Formula  Space group  Functional  vL (polycrystal) [km/s]  Transverse sound velocity vt of the polycrystalline aggregate [km/s]  Debye temperature (elastic) [K]
NbIr2  Cmcm  GGA-PBEsol  5.395  2.985  400.8
Au1 Ga1 Mg1 Y1  F-43m  MACE-MPA-0 (machine-learned potential)  3.786  1.898  230.8